{"compound": "Zr3TaAl2C2", "space_group": "Cm, No. 8", "method": "hybrid DFT (HSE06)", "remark": "doubtful: it includes the strain energy of another functional's geometry", "energy of mixing from Ta2AlC and Zr2AlC in the P63/mmc structure [meV/atom]": -14.12}